First-principles data

Q: What does HSE06 hybrid DFT give for NiPdFe (C2/m) (remark: doubtful: it relaxed to a cell whose proportions differ from the given one's by over 8%)?
A: The computed band gap is 0.00 eV.